Computed values

NaTl2AgF8 (space group I-4m2)
functional: HSE06
calculated least direct gap: 1.08 eV
calculated band gap with spin-orbit coupling: 0.94 eV
calculated least direct gap with spin-orbit coupling: 0.96 eV

HfZr2In (space group P4/mmm)
functional: r²SCAN
mean interband ε2 from 800 to 2500 nm: 29

PdCu4Au5 (space group P4/mmm)
functional: r²SCAN
mean interband ε2 from 800 to 2500 nm: 20

LaNiRhSi2 (space group I-4m2)
functional: r²SCAN
mean interband ε2 from 800 to 2500 nm: 28

Mg8AuGa2 (space group C2/m)
functional: r²SCAN
colour CIELAB (L*): 90
colour CIELAB (a*): -1
colour CIELAB (b*): -1
colour CIELAB (C*): 1

Ca6AgGa2 (space group P4_2/mnm)
functional: r²SCAN
energy of formation: -0.3 eV per atom

Ta2NbMo5 (space group I4/mmm)
functional: r²SCAN
bulk modulus: 246 GPa

ScVFe4 (space group F-43m)
functional: r²SCAN
volume: 14 Å³ per atom

C22H30N4O6 (space group P-1)
functional: r2SCAN+rVV10
elastic constant (C24): 2.9 GPa
elastic constant (C25): -6.1 GPa
elastic constant (C26): -1.6 GPa
elastic constant (C34): 0.8 GPa
elastic constant (C35): -1.1 GPa
elastic constant (C36): -0.8 GPa

Ta3NiC (space group Cmcm)
functional: r²SCAN
states at Fermi level with spin-orbit coupling: 0.72 per eV per atom
cohesive energy with spin-orbit coupling: 7.43 eV/atom

Pr2Ni3Ge5 (space group Ibam)
functional: r²SCAN
plasma frequency: 3.18 eV
rms Fermi velocity: 4.76 ×10⁵ m/s
resistivity times mean free path: 25.1 ×10⁻¹⁶ Ω m²
lowest plasma frequency: 2.48 eV
highest plasma frequency: 3.64 eV
resistivity times mean free path along best axis: 19.3 ×10⁻¹⁶ Ω m²

AgGaSn (space group P4/nmm)
functional: r²SCAN
permittivity at 633 nm (ε1): -28
permittivity at 633 nm (ε2): 23

In7Ga2 (space group P-31m)
functional: r²SCAN
electrons per atom (filled shells, In 5s): 1.2
band centre from the Fermi level (filled shells, In 5s): -4.89 eV
electrons per atom (filled shells, In 5p): 1.7
band centre from the Fermi level (filled shells, In 5p): -3.43 eV
electrons per atom (filled shells, Ga 4s): 1.3
band centre from the Fermi level (filled shells, Ga 4s): -5.72 eV

Ba8SrGa2 (space group C2/m)
functional: r²SCAN
nearest neighbours (Ba–Ga): 3.35 Å
nearest neighbours (Ba–Sr): 4.30 Å

Mg3RhPd (space group Cmcm)
functional: r²SCAN
unscreened plasma energy of free electrons: 5.00 eV
least unscreened plasma energy over polarisations: 4.84 eV
lowest plasmon: 7.70 eV
plasmonic quality −ε1/ε2 at 633 nm: 0.54
sunlight absorbed by an opaque piece: 35 %
daylight through a 10 nm film: 32 %

BaAgZn (space group P6_3/mmc)
functional: r²SCAN
nearest neighbours (Ag–Zn): 2.72 Å
nearest neighbours (Ba–Ag): 3.53 Å

Ruddlesden-Popper Cs2CdCl4
functional: r2SCAN+rVV10
electron density of states mass: 0.53 m_e
effective density of conduction states at 300 K: 9.7e+18 per cm³
distance to the next conduction band: 2.08 eV
hole mass: 1.5 m_e
hole density of states mass: 3.2 m_e
effective density of valence states at 300 K: 1.4e+20 per cm³

YCu6Au6 (space group Immm)
functional: r²SCAN
states at the Fermi level: 0.32 per eV per atom

K2NaH2Cl (space group P4/mmm)
functional: HSE06
calculated band gap: 3.4 eV

Ca2NiIn8 (space group P4/mmm)
functional: r²SCAN
remark: metallic, and in good metals electrons carry most of the heat
bulk over shear modulus: 1.88
longitudinal sound speed: 3.62 km/s
transverse sound speed: 2.02 km/s
mean sound speed: 2.25 km/s
Debye temperature: 233 K
minimum lattice thermal conductivity: 0.52 W/(m K)

ScSb3Te6 (space group R-3m)
functional: r2SCAN+rVV10
mean Bader charge (Sc): 1.68 e
mean Bader charge (Sb): 0.61 e
mean Bader charge (Te): -0.59 e

MoMnB3 (space group Cmcm)
functional: r²SCAN
interband ε2 (3 eV): 14
interband ε2 (5 eV): 10

AcCuTeO6 (space group P312)
functional: r²SCAN
nearest neighbours (Te–O): 1.93 Å
nearest neighbours (Cu–O): 1.99 Å
nearest neighbours (Ac–O): 2.53 Å

ZrGeF6 (space group P2/c)
functional: r2SCAN + spin-orbit coupling
valence spin splitting: 0.00 meV
valence spin splitting coefficient α: 0.00 eV Å
conduction spin splitting: 0.00 meV
conduction spin splitting coefficient α: 0.00 eV Å